* 2H-AlN, Zn-Zn pair (Zn_Al–Zn_Al), charge 0, spin 1, about Cs symmetry, nucleus: Al with 4 N at 1.87 to 1.90 Å, 1.87 Å from the atom with the most spin, mean of 2 alike: PBEsol on HSE06 geometries (remark: not a gapped ground state in this method; sensitive to the k-mesh) quadrupole coupling eQVzz/h of ²⁷Al 3.93 MHz, net spin on the atom (in its Voronoi cell) 0.003 electrons
* sapphire (Al2O3), Zr-Zr pair (Zr_Al–Zr_Al), charge -1, spin 1/2, about Ci symmetry, nucleus: Al with 6 O at 1.85 to 2.00 Å, 2.91 Å from the atom with the most spin, mean of 2 alike: DD-PBE0 on HSE06 geometries quadrupole coupling eQVzz/h of ²⁷Al 2.69 MHz, net spin on the atom (in its Voronoi cell) 0.002 electrons
* 4H-SiC, Al-Cl pair (Al_Si–Cl_C), 4H polytype, charge -1, spin 1/2, on the hexagonal site of C and the quasi-cubic site of Si, about C1 symmetry, nucleus: Al with 3 C at 1.92 to 1.93 Å and 1 Cl at 2.25 Å, part of the defect, 3.8 Å from the atom with the most spin: hybrid DFT (HSE06) quadrupole coupling eQVzz/h of ²⁷Al 25.2 MHz, field-gradient asymmetry η 0.09, net spin on the atom (in its Voronoi cell) 0.000 electrons
* C (Fd-3m), Al on C's site next to N on C's site, charge +1, spin 1/2, about Cs symmetry, nucleus: Al with 1 N at 1.76 Å and 3 C at 1.76 to 1.80 Å, part of the defect, 1.79 Å from the atom with the most spin: PBEsol on HSE06 geometries (remark: probably depends on the cell's size) quadrupole coupling eQVzz/h of ²⁷Al -15.2 MHz, net spin on the atom (in its Voronoi cell) 0.043 electrons